With r²SCAN+rVV10, we obtain for a free-standing (100) film of 8 cation layers cut from tetragonal (P42/nmc) HfO2 (indexed on a 3.6 × 3.6 × 5.2 Å cell, 2×1 cell, bare) (remark: not checked against measurements; the film left that phase as it relaxed, and what it became depends on the search; the k-mesh can miss a band edge) an IP (average of both sides) of 5.95 eV, an electron affinity E_vac − EC (avg. of both sides) of 1.68 eV and a calculated Eg (counting any surface states) of 4.26 eV.

Calculations on anatase TiO2 (112) (bulk I41/amd, free-standing slab, 6 cation layers) (with 1 × (O replaced by NH) on each face per 29 Å² cell) with HSE06 on r²SCAN+rVV10 geometries (remark: not checked against measurements; sensitive to the arrangement of H; the k-mesh can miss a band edge) yield an IP (average of both sides) of 7.19 eV, an electron affinity E_vac − EC (avg. of both sides) of 4.08 eV and a calculated Eg (counting any surface states) of 3.11 eV.

With one-shot HSE06 on r²SCAN+rVV10 orbitals and geometries, we obtain for a polar o-phase (Pca21) Hf0.5Zr0.5O2 (101) film with 6 layers of metal ions and vacuum on both sides (polar axis c, Hf and Zr in alternate planes, with 1 × (OH⁻ added on the positive face and H⁺ added on the negative face) per 37 Å² cell) (remark: this method missed its lab check; sensitive to the arrangement of H; the k-mesh can miss a band edge) an IE from the bulk valence band edge (P⁺ face) of 7.04 eV and an ionization energy (IE) from the bulk VBM at the face with negative polarization charge of 7.00 eV.

Calculations on a freestanding (110)-oriented tetragonal ZrO2 (P42/nmc) thin film with a thickness of 6 cation layers (indexed on a 3.6 × 3.6 × 5.2 Å cell, with 1 × (O added as a peroxide) on each face per 26 Å² cell) with HSE06 on r²SCAN+rVV10 geometries (remark: not checked against measurements; it may have no barrier to the lower form; only metastable; the k-mesh can miss a band edge) yield an IP (average of both sides) of 8.16 eV, an electron affinity E_vac − EC (avg. of both sides) of 3.15 eV and a calculated Eg (counting any surface states) of 5.00 eV.